Formula, Symmetry, System, Theory, Remark, Result
BaCa7Zr12O32, Cm, -, HSE06, -, theoretical band gap 5.40 eV
Ca5Ac2, I4/mmm, -, r2SCAN, -, bulk modulus 19 GPa
Ag2Te4O11, P-1, -, HSE06, -, "assured density-of-states mass of the electrons in HSE06 1.00 mₑ; least vertical distance from the electrons' band to the next, near its edge, in HSE06, up to 5 eV 0.81 eV"
B20 MnSi, P213, -, r2SCAN, -, shear modulus 107 GPa; Young's modulus 269 GPa
alpha-V2C, -, "(100) face, slab: large", r2SCAN, -, adsorption energy of Cl by r2SCAN -2.97 eV
Nb10C7, C2/m, -, r2SCAN, -, density 7.60 g/cm³; energy above competing phases 48 meV/atom; cohesive energy 7.53 eV/atom; states at Fermi level 0.34 per eV per atom
Ta2V2C3, C2/m, (001) face, r2SCAN, -, surface energy 2.41 J/m2
double perovskite Ba2MgUO6, -, "neutral missing oxygen atom, O-rich", r2SCAN, -, formation energy 4.69 eV
Li2TeO4, P4122, -, r2SCAN, -, theoretical band gap 3.26 eV
Ti8O13, R-3, -, DD-r2SCANH, -, theoretical band gap 0.33 eV
CdP4, P21/c, -, PBEsol, -, net magnetic moment 0.00 μB/atom
Pr3Si6N11, P4bm, "(110) face, atoms: as cut", r2SCAN+rVV10, 4f levels left out, semilocal ionisation energy 4.06 eV; semilocal electron affinity 0.74 eV
Mn5FeCo6, Cmmm, (001) face, r2SCAN, -, surface energy 2.26 J/m2
AuSbSO2F6, P21/c, -, r2SCAN, -, shear modulus 4 GPa; Young's modulus 10 GPa
CaYO(BO3), Pnma, -, r2SCAN+rVV10, -, shear modulus 50 GPa; Young's modulus 130 GPa
Nb3AlC2, P63/mmc, -, PBEsol, -, net magnetic moment 0.00 μB/atom